DFT results

We ran LAK on KBaSb (potassium barium antimonide) [F-43m] (remark: doubtful) and found that its hole effective mass m_h* harmonically averaged over directions is 1.213 m_e.
When n-butane (C4H10) (under biaxial strain of -3.6% in the (001) plane, other dimensions fixed) is calculated with rVV10 (remark: doubtful: two programs disagree under rVV10), the hole effective mass m_h* harmonically averaged over directions is 1.954 m_e.
We ran PBEsol on SbGaO3 [R3m] (remark: doubtful) and found that its hole effective mass m_h* harmonically averaged over directions is 1.515 m_e.
We ran MS-PBEl on Ba2BiSb3Se8 [Cm] and found that its hole effective mass m_h* harmonically averaged over directions is 0.586 m_e.
We ran LDA on C12H12N2Se2 [P-1] and found that its hole effective mass m_h* harmonically averaged over directions is 1.942 m_e.
We ran PBEsol on BaMgYTaO6 [F-43m] and found that its hole effective mass m_h* harmonically averaged over directions is 1.231 m_e.
When Lu2SSe2 [Immm] (+2% uniaxial strain along [001]) is calculated with r2SCAN, the hole effective mass m_h* harmonically averaged over directions is 0.383 m_e, the strain energy is 1.688 meV atom⁻¹ and the uniaxial stress σ (positive in tension) is 1.160 GPa.
We ran r2SCAN on Na2UF8 (sodium uranium fluoride) [I4/mmm] (under biaxial strain of +3.6% in the (001) plane, other dimensions fixed) and found that its hole effective mass m_h* harmonically averaged over directions is 4.543 m_e, its strain energy is 5.190 meV atom⁻¹ and its average in-plane normal stress (+ tensile, − compressive) is 1.443 GPa.